| Formula | Symmetry | Functional | Average electron effective mass [m_e] |
|---|---|---|---|
| CsPbICl2 | P4/mmm | PBE | 0.20 |